{"compound": "6-cation-layer rutile (P42/mnm) TiO₂(100) slab in vacuum", "system": "bare slab subjected to a biaxial strain of -2%", "method": "one-shot HSE06 on r²SCAN+rVV10 orbitals and geometries", "remark": "not checked against measurements; these methods wrongly put other TiO2 phases below rutile", "energy relative to the bulk rutile (P42/mnm) phase without strain [meV per cation]": 235.6, "energy of the equally strained crystal that it was cut from relative to the bulk rutile (P42/mnm) phase without strain [meV per cation]": 22.4}